Relaxed structures from a DFT study of an O vacancy near the interface of HfO2 on GaN(0001)

They can include metastable forms and reference structures, such as a clean host or a free molecule. Learned potentials proposed many of the starting structures, and made any amorphous part.

A reaction's end (Ga75H6Hf36N75O72), relaxed in r2SCAN:
264
Lattice="11.4785 0 0 -0.4415 11.47 0 0.3635 -0.1144 23.3649" pbc="T T T"
N 6.719 0.422 0.078
N 8.95 2.608 0.081
N 5.777 3.384 0.08
N 2.566 3.981 0.107
N 10.979 4.727 0.143
N 4.889 6.386 0.117
N 1.834 7.028 0.138
N 10.249 7.875 0.094
N 0.996 10.256 0.105
N 0.573 1.596 0.177
N 6.999 8.639 0.2
N 4.164 9.35 0.207
N 8.009 5.64 0.269
N 9.33 10.932 0.321
N 3.672 0.983 0.367
Ga 4.372 4.574 0.721
Ga 0.554 8.433 0.7
Ga 8.816 9.083 0.72
Ga 8.484 0.851 0.783
Ga 10.733 2.917 0.818
Ga 7.546 3.792 0.782
Ga 1.26 5.264 0.801
Ga 9.836 6.109 0.824
Ga 5.84 10.08 0.84
Ga 2.8 10.6 0.764
Ga 5.397 1.633 0.872
Ga 2.248 2.206 0.896
Ga 6.63 6.864 0.942
Ga 3.555 7.611 0.888
Ga -0.336 11.394 0.983
N 4.448 4.578 2.723
N 0.516 8.399 2.704
N 8.885 9.144 2.722
N 8.472 0.769 2.752
N 5.386 1.546 2.806
N 2.273 2.262 2.832
N 10.681 3.008 2.789
N 7.58 3.82 2.756
N 1.361 5.322 2.764
N 9.78 6.106 2.78
N 6.668 6.861 2.848
N 3.582 7.626 2.817
N 5.83 9.982 2.797
N 2.733 10.672 2.759
N -0.372 11.421 2.881
Ga 6.719 0.279 3.435
Ga 3.615 0.984 3.41
Ga 8.906 2.54 3.415
Ga 5.802 3.341 3.402
Ga 2.701 4.063 3.408
Ga 11.088 4.806 3.415
Ga 8.023 5.592 3.433
Ga 4.891 6.339 3.431
Ga 1.8 7.11 3.399
Ga 10.227 7.901 3.381
Ga 7.134 8.671 3.412
Ga 4.061 9.424 3.406
Ga 0.985 10.146 3.426
Ga 9.312 10.92 3.417
Ga 0.508 1.754 3.466
N 6.715 0.247 5.381
N 3.611 0.997 5.363
N 0.504 1.767 5.407
N 8.909 2.533 5.38
N 5.817 3.316 5.36
N 2.714 4.067 5.368
N 11.097 4.822 5.38
N 8.017 5.595 5.386
N 4.917 6.358 5.378
N 1.82 7.117 5.362
N 10.22 7.894 5.353
N 7.137 8.654 5.37
N 4.056 9.412 5.365
N 0.96 10.167 5.383
N 9.329 10.938 5.376
Ga 11.542 -0.025 6.008
Ga 8.472 0.753 6.037
Ga 5.381 1.518 5.981
Ga 2.282 2.272 5.992
Ga 10.666 3.046 6.043
Ga 7.588 3.806 6.015
Ga 4.484 4.576 6
Ga 1.384 5.337 6.01
Ga 9.785 6.113 6.012
Ga 6.685 6.877 6.013
Ga 3.588 7.634 6.001
Ga 0.5 8.387 6.014
Ga 8.896 9.158 6.025
Ga 5.818 9.929 6.008
Ga 2.731 10.682 6
N 5.394 1.502 7.922
N 2.283 2.271 7.939
N 4.5 4.573 7.945
N 2.728 10.684 7.948
N 11.543 -0.007 7.965
N 8.481 0.749 8.001
N 10.684 3.053 8.015
N 7.608 3.796 7.974
N 1.39 5.337 7.975
N 9.778 6.112 7.972
N 6.682 6.882 7.976
N 3.588 7.634 7.963
N 0.493 8.388 7.971
N 8.895 9.166 7.984
N 5.816 9.924 7.96
Ga 3.628 1.008 8.549
Ga 6.703 0.228 8.605
Ga 0.536 1.762 8.625
Ga 5.824 3.279 8.55
Ga 2.733 4.05 8.553
Ga 11.098 4.853 8.639
Ga 8.008 5.601 8.592
Ga 4.911 6.36 8.6
Ga 1.825 7.126 8.604
Ga 10.201 7.891 8.64
Ga 7.133 8.67 8.647
Ga 4.056 9.416 8.599
Ga 0.951 10.186 8.56
Ga 8.931 2.522 8.651
Ga 9.358 10.934 8.652
N 3.659 1.013 10.472
N 5.838 3.261 10.479
N 2.764 4.036 10.491
N 7.981 5.595 10.543
N 0.95 10.191 10.493
N 6.718 0.214 10.553
N 0.583 1.757 10.606
N 11.104 4.886 10.621
N 4.883 6.359 10.567
N 1.807 7.124 10.585
N 10.19 7.897 10.597
N 7.12 8.685 10.605
N 4.046 9.422 10.555
N 9.38 10.933 10.617
N 8.968 2.515 10.662
Ga 7.572 3.795 11.086
Ga 4.527 4.53 11.117
Ga 1.464 5.286 11.13
Ga 0.474 8.447 11.117
Ga 2.717 10.72 11.079
Ga 11.586 -0.038 11.237
Ga 8.464 0.675 11.206
Ga 5.407 1.499 11.181
Ga 2.39 2.268 11.162
Ga 6.671 6.898 11.152
Ga 3.569 7.662 11.19
Ga 10.787 3.068 11.26
Ga 9.713 6.136 11.274
Ga 5.78 9.949 11.289
Ga 8.885 9.16 11.361
H 0.175 3.496 12.692
H 10.259 1.97 12.891
O 4.771 4.205 12.944
O 2.077 5.288 12.932
H 8.871 9.228 12.91
O 2.514 11.005 12.864
O 5.362 1.286 12.985
O 7.486 3.662 12.964
O 9.27 6.236 13.048
O 6.397 6.884 12.993
O 0.615 8.619 12.993
O 0.341 0.041 13.103
O 8.216 0.509 13.124
O 2.553 2.37 13.055
O 3.378 7.88 13.073
O 5.617 9.905 13.159
Hf 0.594 1.919 13.926
Hf 1.532 7.046 13.889
Hf 8.668 2.357 13.954
Hf 6.369 5.089 14.08
Hf 3.879 0.845 14.156
Hf 5.113 8.016 14.185
Hf 3.28 4.298 14.314
Hf 1.208 10.201 14.32
O 4.665 6.032 14.617
O 11.441 5.993 14.682
Hf 6.819 10.999 14.666
O 9.197 4.019 14.958
Hf 9.432 6.151 14.979
O 6.824 8.928 14.985
O 1.805 0.828 15.098
O 1.431 3.395 15.176
O 3.029 10.481 15.196
O 10.44 1.783 15.317
O 2.397 5.883 15.428
O 3.941 2.524 15.486
O 1.462 8.262 15.484
O 5.529 0.396 15.555
O 7.718 1.678 15.555
O 7.451 6.207 15.551
O 6.01 4.058 15.765
O 11.313 10.13 15.789
O 8.541 10.702 15.867
O 4.272 8.384 16.104
O 9.688 7.911 16.216
Hf 0.675 4.933 16.316
Hf 10.72 0.157 16.66
Hf 5.95 2.216 16.72
Hf 7.864 8.841 16.66
Hf 9.379 3.122 16.883
O 9.945 5.245 16.868
Hf 4.16 10.392 16.856
Hf 2.973 7.118 16.984
Hf 2.487 2.215 17.051
O 6.226 10.178 17.091
Hf -0.009 8.568 17.172
O 4.653 5.85 17.301
O 2.407 4.337 17.368
Hf 6.683 5.442 17.416
O 0.698 6.577 17.516
O 0.834 1.168 17.552
O 7.545 3.451 17.554
O 11.377 3.562 17.579
O 3.534 0.517 17.72
O 6.912 7.489 17.88
O 2.046 8.896 17.859
O 9.792 1.421 18.017
O 4.406 2.824 18.119
O 10.627 10.184 18.186
O 6.11 0.919 18.359
O 8.188 9.574 18.66
Hf 3.819 4.738 18.796
O 8.396 5.784 18.836
O 4.423 9.82 18.837
Hf 10.37 5.623 18.852
O 3.064 6.721 19.053
O 10.402 7.651 19.116
Hf 6.371 10.563 19.141
Hf 11.51 2.246 19.192
O 5.862 4.829 19.244
O 2.097 2.706 19.324
Hf 4.307 1.133 19.637
O 10.068 3.718 19.627
Hf 7.906 7.583 19.711
Hf 2.848 8.912 19.708
Hf 9.642 10.468 19.946
O 11.39 0.557 20.316
O 8.354 0.158 20.42
O 6.43 8.914 20.425
O 2.35 10.713 20.354
O 5.703 0.039 20.738
O 5.532 2.492 20.705
O 1.354 5.116 20.743
O 1.345 7.884 20.84
O 3.896 4.7 20.95
O 9.03 8.742 21.002
O 10.052 5.896 21.072
O 3.997 7.912 21.12
Hf 6.147 4.399 21.157
O 6.882 6.456 21.174
O 11.169 9.855 21.234
O 2.948 1.483 21.331
O 11.653 2.846 21.29
O 7.924 3.403 21.261
Hf 10.834 7.824 21.3
Hf 2.117 3.341 21.439
Hf 2.633 6.432 21.436
Hf 7.085 1.322 21.488
Hf 1.441 -0.066 21.614
Hf 9.977 3.922 21.667
Hf 5.778 8.026 22.057
H 8.27 5.76 22.642
H 3.988 0.971 22.714
H 9.792 10.824 22.673

A reaction's end (Ga75H6Hf36N75O72), relaxed in HSE06:
264
Lattice="11.4785 0 0 -0.4415 11.47 0 0.3635 -0.1144 23.3649" pbc="T T T"
N 6.718 0.416 0.086
N 8.949 2.592 0.081
N 5.781 3.366 0.079
N 2.565 3.971 0.108
N 10.976 4.716 0.149
N 4.892 6.38 0.118
N 10.247 7.868 0.103
N 0.989 10.247 0.116
N 0.568 1.579 0.187
N 1.833 7.02 0.152
N 6.995 8.631 0.214
N 4.164 9.34 0.224
N 8.008 5.632 0.275
N 9.327 10.917 0.337
N 3.663 0.971 0.366
Ga 4.373 4.561 0.717
Ga 0.551 8.424 0.713
Ga 8.814 9.071 0.736
Ga 8.482 0.836 0.792
Ga 10.73 2.901 0.822
Ga 7.549 3.78 0.782
Ga 1.26 5.252 0.805
Ga 9.833 6.101 0.83
Ga 2.791 10.589 0.77
Ga 5.388 1.616 0.875
Ga 2.243 2.194 0.897
Ga 6.629 6.853 0.949
Ga 3.556 7.601 0.898
Ga 5.836 10.073 0.852
Ga -0.339 11.376 0.993
N 4.439 4.563 2.718
N 0.509 8.38 2.715
N 8.879 9.122 2.733
N 8.465 0.751 2.757
N 5.374 1.53 2.806
N 2.264 2.248 2.832
N 10.674 2.991 2.789
N 7.572 3.804 2.755
N 1.353 5.305 2.765
N 9.775 6.089 2.782
N 3.573 7.608 2.823
N 5.822 9.965 2.803
N 2.724 10.656 2.764
N 6.661 6.843 2.852
N -0.378 11.404 2.888
Ga 6.708 0.263 3.432
Ga 3.603 0.969 3.411
Ga 8.898 2.524 3.413
Ga 5.793 3.325 3.395
Ga 2.692 4.048 3.409
Ga 11.081 4.788 3.417
Ga 8.018 5.576 3.434
Ga 4.884 6.321 3.432
Ga 1.792 7.09 3.406
Ga 10.221 7.88 3.392
Ga 7.126 8.653 3.416
Ga 4.051 9.407 3.408
Ga 0.977 10.128 3.432
Ga 9.306 10.901 3.418
Ga 0.5 1.737 3.467
N 6.696 0.225 5.373
N 3.594 0.977 5.362
N 0.492 1.746 5.404
N 8.894 2.512 5.374
N 5.799 3.297 5.35
N 2.697 4.05 5.37
N 11.086 4.799 5.378
N 8.011 5.577 5.386
N 4.905 6.338 5.378
N 1.805 7.091 5.371
N 10.212 7.864 5.362
N 7.126 8.632 5.371
N 4.039 9.388 5.365
N 0.947 10.143 5.386
N 9.321 10.91 5.371
Ga 8.458 0.723 6.016
Ga 5.365 1.498 5.969
Ga 2.265 2.254 5.992
Ga 10.653 3.026 6.039
Ga 7.57 3.788 6
Ga 4.467 4.556 5.994
Ga 1.363 5.312 6.025
Ga 9.78 6.082 6.027
Ga 6.674 6.853 6.008
Ga 3.574 7.61 6.002
Ga 0.489 8.364 6.023
Ga 8.888 9.131 6.022
Ga 5.802 9.905 5.998
Ga 2.716 10.66 5.998
Ga 11.089 11.425 6.005
N 5.373 1.479 7.909
N 2.263 2.253 7.939
N 4.478 4.554 7.938
N 5.794 9.892 7.946
N 2.709 10.66 7.945
N 11.53 -0.029 7.958
N 8.459 0.703 7.966
N 10.658 3.024 8.001
N 7.577 3.779 7.95
N 1.357 5.307 7.996
N 9.778 6.069 7.994
N 6.669 6.855 7.969
N 3.566 7.605 7.965
N 0.48 8.364 7.981
N 8.888 9.131 7.978
Ga 3.607 0.986 8.535
Ga 5.798 3.257 8.533
Ga 6.681 0.199 8.575
Ga 0.507 1.746 8.626
Ga 8.893 2.485 8.593
Ga 2.716 4.032 8.552
Ga 7.996 5.574 8.584
Ga 4.897 6.337 8.592
Ga 1.805 7.095 8.613
Ga 10.191 7.855 8.645
Ga 7.12 8.644 8.626
Ga 4.035 9.391 8.589
Ga 0.932 10.167 8.564
Ga 9.347 10.906 8.631
Ga 11.077 4.79 8.701
N 6.68 0.175 10.52
N 3.634 0.993 10.459
N 8.858 2.45 10.546
N 5.797 3.239 10.461
N 2.752 4.024 10.491
N 7.97 5.568 10.535
N 4.02 9.397 10.546
N 0.929 10.175 10.499
N 0.546 1.751 10.594
N 4.872 6.339 10.561
N 1.787 7.091 10.602
N 10.183 7.853 10.602
N 7.108 8.66 10.579
N 9.37 10.907 10.594
N 11.083 4.772 10.717
Ga 7.538 3.761 11.033
Ga 8.428 0.642 11.135
Ga 2.354 2.251 11.116
Ga 4.512 4.513 11.117
Ga 1.444 5.25 11.147
Ga 6.663 6.878 11.13
Ga 0.459 8.428 11.119
Ga 2.698 10.703 11.072
Ga 11.57 -0.034 11.24
Ga 5.387 1.472 11.152
Ga 3.558 7.638 11.182
Ga 9.708 6.081 11.289
Ga 8.874 9.134 11.331
Ga 5.763 9.918 11.251
Ga 10.595 2.906 11.387
O 7.511 3.684 12.917
O 4.806 4.231 12.948
H 8.847 9.231 12.887
O 2.517 11.024 12.858
O 5.378 1.264 12.96
O 2.528 2.407 13.018
O 2.105 5.288 12.965
O 6.413 6.905 12.977
O 0.64 8.628 12.995
O 0.336 0.092 13.108
O 8.297 0.575 13.065
O 9.28 6.248 13.064
O 3.407 7.885 13.072
O 5.654 9.915 13.122
H 11.313 3.85 13.293
H 0.463 4.161 13.618
Hf 0.704 1.958 13.938
Hf 8.768 2.433 13.853
Hf 1.579 7.074 13.895
Hf 6.438 5.115 14.06
Hf 3.912 0.846 14.153
Hf 5.153 8.052 14.177
Hf 1.224 10.222 14.312
Hf 3.385 4.361 14.366
O 4.715 6.06 14.611
Hf 6.865 11.07 14.586
O -0.002 6.03 14.71
O 9.153 4.08 14.942
Hf 9.458 6.208 14.991
O 6.829 9.006 14.99
O 1.831 0.825 15.086
O 10.477 1.85 15.229
O 3.059 10.511 15.188
O 1.56 3.391 15.278
O 2.439 5.928 15.443
O 5.583 0.397 15.533
O 7.744 1.746 15.455
O 4.001 2.52 15.478
O 7.468 6.239 15.535
O 1.479 8.3 15.484
O 5.999 4.101 15.743
O 11.325 10.162 15.776
O 8.54 10.774 15.845
O 4.288 8.421 16.098
O 9.692 7.963 16.215
Hf 0.72 4.975 16.344
Hf 10.746 0.208 16.628
Hf 5.996 2.243 16.678
Hf 7.868 8.926 16.669
Hf 9.389 3.172 16.828
O 9.959 5.278 16.855
Hf 4.194 10.428 16.859
Hf 2.992 7.169 16.999
Hf 2.527 2.272 17.064
Hf -0.002 8.608 17.165
O 6.234 10.182 17.15
O 4.68 5.904 17.31
O 2.436 4.402 17.408
Hf 6.701 5.483 17.398
O 0.85 1.227 17.514
O 7.562 3.484 17.511
O 0.711 6.616 17.518
O 11.38 3.618 17.584
O 3.555 0.555 17.709
O 6.957 7.516 17.858
O 2.044 8.917 17.874
O 9.813 1.477 17.958
O 4.438 2.869 18.107
O 10.606 10.23 18.151
O 6.113 0.94 18.331
O 8.19 9.602 18.681
Hf 3.862 4.791 18.805
O 8.407 5.806 18.84
O 4.409 9.871 18.849
Hf 10.369 5.644 18.858
O 3.087 6.759 19.062
O 10.41 7.675 19.12
Hf 11.526 2.272 19.172
O 5.898 4.867 19.237
Hf 6.371 10.589 19.174
O 2.121 2.71 19.305
Hf 4.347 1.189 19.607
O 10.099 3.742 19.643
Hf 7.907 7.612 19.706
Hf 2.853 8.933 19.725
Hf 9.646 10.49 19.942
O 11.403 0.571 20.28
O 8.367 0.188 20.428
O 6.424 8.921 20.427
O 2.324 10.7 20.388
O 5.723 0.091 20.734
O 5.572 2.528 20.685
O 1.392 5.115 20.754
O 1.345 7.889 20.854
O 3.93 4.726 20.952
O 9.031 8.755 20.998
Hf 6.176 4.429 21.149
O 10.09 5.907 21.071
O 3.996 7.931 21.142
O 6.896 6.477 21.181
O 11.151 9.884 21.247
O 2.969 1.49 21.318
O 11.688 2.844 21.284
O 7.95 3.429 21.278
Hf 10.832 7.846 21.306
Hf 2.149 3.347 21.427
Hf 7.105 1.36 21.508
Hf 2.638 6.451 21.451
Hf 1.432 -0.042 21.619
Hf 10.015 3.931 21.675
Hf 5.782 8.029 22.07
H 3.976 0.96 22.714
H 8.271 5.755 22.651
H 9.795 10.793 22.693

A reaction's end (Ga75H6Hf36N75O72), relaxed in HSE06:
264
Lattice="11.4785 0 0 -0.4415 11.47 0 0.3635 -0.1144 23.3649" pbc="T T T"
N 6.72 0.426 0.087
N 8.951 2.609 0.097
N 5.775 3.39 0.09
N 2.567 3.984 0.117
N 4.886 6.397 0.133
N 10.248 7.875 0.1
N 0.993 10.259 0.116
N 0.574 1.601 0.195
N 10.976 4.726 0.16
N 1.835 7.029 0.159
N 6.997 8.64 0.21
N 4.163 9.352 0.219
N 8.006 5.642 0.279
N 9.331 10.934 0.332
N 3.668 0.988 0.371
Ga 4.372 4.579 0.728
Ga 0.551 8.434 0.707
Ga 8.818 9.084 0.727
Ga 8.485 0.852 0.794
Ga 10.733 2.917 0.833
Ga 7.545 3.794 0.789
Ga 1.259 5.263 0.812
Ga 9.832 6.111 0.832
Ga 5.839 10.082 0.848
Ga 2.797 10.605 0.77
Ga 5.394 1.636 0.875
Ga 2.249 2.209 0.907
Ga 3.554 7.618 0.904
Ga 6.63 6.866 0.952
Ga -0.335 11.397 0.992
N 4.447 4.582 2.729
N 0.515 8.401 2.711
N 8.884 9.145 2.729
N 8.472 0.771 2.76
N 5.385 1.549 2.809
N 2.273 2.265 2.841
N 10.681 3.009 2.8
N 7.578 3.822 2.762
N 1.36 5.323 2.773
N 9.779 6.108 2.787
N 3.581 7.63 2.829
N 5.829 9.985 2.803
N 2.733 10.676 2.764
N 6.668 6.863 2.856
N -0.372 11.423 2.889
Ga 6.718 0.282 3.438
Ga 3.615 0.987 3.414
Ga 8.905 2.543 3.419
Ga 5.801 3.343 3.405
Ga 2.701 4.066 3.412
Ga 11.087 4.808 3.42
Ga 8.022 5.594 3.437
Ga 4.891 6.341 3.436
Ga 1.799 7.113 3.403
Ga 10.226 7.903 3.384
Ga 7.134 8.674 3.416
Ga 4.061 9.428 3.41
Ga 0.985 10.148 3.429
Ga 9.312 10.922 3.42
Ga 0.509 1.755 3.471
N 6.715 0.25 5.383
N 3.612 0.999 5.365
N 0.505 1.769 5.41
N 8.908 2.536 5.383
N 5.817 3.318 5.362
N 2.715 4.07 5.371
N 11.097 4.825 5.383
N 8.016 5.597 5.389
N 4.917 6.36 5.382
N 1.82 7.12 5.365
N 10.22 7.896 5.354
N 7.137 8.657 5.372
N 4.056 9.415 5.368
N 0.961 10.169 5.384
N 9.329 10.94 5.378
Ga 11.543 -0.024 6.006
Ga 8.472 0.755 6.036
Ga 5.381 1.521 5.981
Ga 2.283 2.275 5.991
Ga 10.666 3.048 6.042
Ga 7.588 3.809 6.015
Ga 4.484 4.578 6
Ga 1.385 5.339 6.009
Ga 9.784 6.115 6.01
Ga 6.685 6.879 6.012
Ga 3.589 7.637 6
Ga 0.5 8.39 6.013
Ga 8.896 9.16 6.023
Ga 5.818 9.931 6.007
Ga 2.732 10.684 6
N 5.395 1.504 7.922
N 2.285 2.273 7.937
N 4.501 4.574 7.945
N 2.73 10.686 7.946
N 11.544 -0.006 7.961
N 8.481 0.752 7.998
N 10.684 3.055 8.013
N 7.608 3.799 7.974
N 1.391 5.34 7.972
N 9.779 6.115 7.969
N 6.683 6.883 7.973
N 3.589 7.636 7.961
N 0.495 8.391 7.968
N 8.896 9.168 7.98
N 5.816 9.926 7.957
Ga 3.629 1.01 8.545
Ga 5.824 3.281 8.549
Ga 2.734 4.053 8.548
Ga 6.703 0.23 8.6
Ga 0.538 1.763 8.614
Ga 8.93 2.525 8.644
Ga 11.099 4.857 8.63
Ga 8.009 5.604 8.588
Ga 4.912 6.363 8.595
Ga 1.827 7.128 8.598
Ga 10.203 7.894 8.633
Ga 7.133 8.671 8.64
Ga 4.056 9.419 8.595
Ga 0.952 10.188 8.555
Ga 9.359 10.937 8.643
N 6.719 0.215 10.547
N 3.658 1.016 10.468
N 5.839 3.262 10.477
N 2.763 4.038 10.484
N 7.982 5.598 10.538
N 0.952 10.195 10.486
N 0.584 1.758 10.594
N 11.106 4.89 10.609
N 4.883 6.359 10.561
N 1.809 7.126 10.577
N 10.195 7.9 10.586
N 7.12 8.683 10.596
N 4.046 9.424 10.55
N 9.382 10.938 10.605
N 8.968 2.519 10.658
Ga 7.572 3.8 11.081
Ga 4.526 4.531 11.109
Ga 1.464 5.29 11.119
Ga 6.67 6.898 11.148
Ga 0.478 8.45 11.108
Ga 2.717 10.722 11.075
Ga 11.588 -0.034 11.226
Ga 8.466 0.677 11.194
Ga 5.407 1.498 11.176
Ga 2.388 2.272 11.152
Ga 10.788 3.072 11.23
Ga 3.569 7.663 11.181
Ga 9.716 6.141 11.263
Ga 8.887 9.162 11.34
Ga 5.782 9.949 11.277
H 0.163 3.494 12.677
H 10.263 1.946 12.882
O 4.753 4.207 12.938
O 2.061 5.293 12.926
H 8.871 9.235 12.895
O 2.515 11.004 12.86
O 5.356 1.278 12.977
O 2.544 2.373 13.047
O 7.488 3.672 12.961
O 9.295 6.247 13.037
O 6.393 6.874 12.988
O 0.628 8.619 12.983
O 0.346 0.043 13.09
O 8.216 0.517 13.11
O 3.384 7.874 13.065
O 5.631 9.898 13.147
Hf 0.594 1.918 13.917
Hf 8.672 2.362 13.938
Hf 1.535 7.05 13.889
Hf 6.348 5.081 14.078
Hf 3.877 0.843 14.153
Hf 5.116 8.014 14.18
Hf 3.261 4.294 14.305
Hf 1.206 10.208 14.313
O 4.659 6.035 14.613
Hf 6.819 11.002 14.642
O 11.443 6.004 14.69
O 9.228 4.013 14.94
Hf 9.433 6.153 14.966
O 6.817 8.936 14.991
O 1.801 0.827 15.085
O 1.423 3.397 15.168
O 3.026 10.493 15.195
O 10.438 1.778 15.308
O 2.394 5.881 15.422
O 7.712 1.686 15.53
O 3.933 2.515 15.48
O 7.451 6.172 15.532
O 1.456 8.271 15.478
O 5.536 0.388 15.552
O 5.988 4.052 15.766
O 11.31 10.133 15.782
O 8.529 10.714 15.865
O 4.26 8.387 16.095
O 9.678 7.914 16.208
Hf 0.674 4.935 16.313
Hf 10.724 0.161 16.657
Hf 5.959 2.212 16.715
Hf 7.864 8.865 16.665
Hf 9.384 3.124 16.861
O 9.934 5.25 16.858
Hf 4.159 10.388 16.856
Hf 2.969 7.113 16.984
Hf 2.497 2.213 17.051
O 6.217 10.164 17.112
Hf -0.011 8.562 17.155
O 4.651 5.855 17.31
O 2.411 4.329 17.356
Hf 6.681 5.438 17.405
O 0.831 1.188 17.545
O 7.548 3.448 17.532
O 0.708 6.579 17.497
O 11.358 3.588 17.596
O 3.529 0.514 17.726
O 6.932 7.478 17.863
O 2.043 8.88 17.863
O 9.797 1.434 18.002
O 4.401 2.813 18.119
O 10.611 10.177 18.17
O 6.102 0.908 18.355
O 8.18 9.564 18.67
Hf 3.818 4.733 18.794
O 8.383 5.772 18.847
O 4.408 9.827 18.841
Hf 10.348 5.609 18.85
O 3.057 6.709 19.057
O 10.419 7.632 19.115
Hf 11.506 2.249 19.192
O 5.86 4.812 19.233
Hf 6.363 10.551 19.152
O 2.084 2.735 19.333
Hf 4.323 1.122 19.631
O 10.072 3.716 19.648
Hf 7.89 7.576 19.712
Hf 2.843 8.892 19.713
Hf 9.643 10.456 19.942
O 11.395 0.544 20.3
O 8.357 0.146 20.421
O 6.421 8.895 20.424
O 2.339 10.682 20.369
O 5.715 0.036 20.737
O 5.544 2.478 20.706
O 1.356 5.11 20.809
O 3.903 4.693 20.947
O 1.352 7.87 20.859
O 9.032 8.722 20.988
Hf 6.154 4.385 21.143
O 10.056 5.888 21.074
O 3.996 7.905 21.13
O 6.868 6.446 21.181
O 11.156 9.848 21.238
O 2.946 1.466 21.319
O 11.653 2.827 21.297
O 7.929 3.387 21.275
Hf 10.835 7.812 21.296
Hf 2.115 3.329 21.443
Hf 7.096 1.315 21.491
Hf 2.642 6.423 21.463
Hf 1.438 -0.077 21.609
Hf 9.99 3.916 21.681
Hf 5.773 8.019 22.071
H 3.974 0.979 22.72
H 8.265 5.76 22.653
H 9.797 10.821 22.688
